Calculated properties

a-InGaZnO (In:Ga:Zn = 10:1:1), In atom (bonded to 5 O; 3.83 Å from the defect) at an O vacancy with one H 2.5 Å away (charge -1; as H on metal; the missing O was bonded to 2 In and 1 Ga; the metals nearest to the vacant site are In at 1.4 Å, Ga at 1.6 Å, In at 2.2 Å, In at 3.2 Å and In at 3.5 Å) by r²SCAN (remark: such values missed their lab check, which had only other elements; a learned potential made the glass; metals trap two of the electrons, and in HSE06 such forms are almost never as stable as charge +1) → quadrupole coupling C_Q of ¹¹⁵In 185 MHz, field-gradient asymmetry η 0.08
amorphous In-Ga-Zn oxide (In:Ga:Zn = 4:2:3), In atom (with a share of the trapped electrons; neighbours O at 2.13, 2.17 and 2.25 Å; nearest metal In at 2.95 Å; 1.88 Å from the defect) at an O vacancy with one H 3.5 Å away (charge -1; as H on metal; the missing O was bonded to 3 In and 1 Zn; the metals nearest to the vacant site are In at 1.9 Å, In at 2.2 Å, In at 2.2 Å, In at 2.4 Å and Zn at 2.9 Å) by LAK on r2SCAN geometries (remark: such values missed their lab check, which had only other elements; a learned potential made the glass; it may ionize in a larger cell; metals trap two of the electrons, and in HSE06 such forms are almost never as stable as charge +1) → quadrupole coupling C_Q of ¹¹⁵In -237 MHz, field-gradient asymmetry η 0.58
a-InGaZnO (In:Ga:Zn = 3:1:1), In atom (bonded to 6 O; 3.50 Å from the defect) at interstitial H (charge +1; as a hydroxyl; nearest metals In at 2.5 Å, Ga at 2.6 Å, Zn at 2.6 Å, In at 2.6 Å and In at 2.7 Å) by HSE06 on r2SCAN geometries (remark: such values missed their lab check, which had only other elements; a learned potential made the glass) → quadrupole coupling C_Q of ¹¹⁵In 288 MHz
amorphous In-Ga-O with In:Ga = 3:1, In atom (bonded to 4 O; to 6 O without the defect; 2.78 Å from the defect) at an O vacancy (charge 0; the missing O was bonded to 4 In; nearest metals In at 1.7 Å, In at 2.2 Å, In at 2.4 Å, In at 2.8 Å and In at 3.3 Å) by LAK on r2SCAN geometries (remark: such values missed their lab check, which had only other elements; a learned potential made the glass; it may ionize in a larger cell) → quadrupole coupling C_Q of ¹¹⁵In -364 MHz